Ba₄F₄BrClI₂ (I4mm, #107) | DFT (r2SCAN) | low-frequency dielectric constant 8.5
ScGaYAlN₄ (Pm, #6) | DFT (PBEsol) | low-frequency dielectric constant 13.2
K2MgZnF6 (Fm-3m) | r2SCAN+D3(BJ) | low-frequency dielectric constant 6.8
MgPb2Br6 (P-31m) | DFT (r2SCAN) | low-frequency dielectric constant 16.5
HfSiC₂ (R3m, #160) | DFT (PBEsol) (remark: doubtful) | low-frequency dielectric constant 17.1
ordered Mg₀.₂₅Cd₀.₂₅Zn₀.₅Te (Cm, #8) | DFT (PBEsol) (remark: doubtful) | low-frequency dielectric constant 10.6
ordered Cs₀.₅Rb₀.₅O (Imm2, #44) | DFT (PBEsol) | low-frequency dielectric constant 7.0
TiSiO₄ (titanium orthosilicate) (Cmmm, #65) | DFT (PBEsol) (remark: doubtful) | low-frequency dielectric constant 105.1; vs experiment: Ti0.5Si0.5O2 (alloy): static permittivity 23 (sol-gel film calcined at 600 C, 0.5 kHz to 13 MHz, approximate)
NaAgRe₂O₈ (I4̄, #82) | DFT (PBEsol) | low-frequency dielectric constant 8.4
ordered BiOI₀.₂₅Br₀.₇₅ (Pm, #6) | DFT (PBEsol) | low-frequency dielectric constant 26.1
Ba₂TiPbO₆ (P4mm, #99) | DFT (PBE) (remark: doubtful) | low-frequency dielectric constant 40.7
ordered CuGa₀.₅Al₀.₅O₂ (P3̄m1, #164) | DFT (PBEsol) | low-frequency dielectric constant 10.0
ordered Sn₀.₅Ge₀.₂₅Si₀.₂₅O₂ (C2, #5) | DFT (PBEsol) | low-frequency dielectric constant 6.0
ferroelectric lithium niobate | DFT (PBE) | low-frequency dielectric constant 36.8; vs experiment: static permittivity 28 (single crystal, along polar axis)
CaCdSn2O6 (R3) | DFT (PBE) | low-frequency dielectric constant 12.5
TlCl (thallium chloride) (Fm3̄m, #225) | DFT (PBE) | low-frequency dielectric constant 25.8; vs experiment: TlCl (Pm-3m): static permittivity 31.1 (298 K)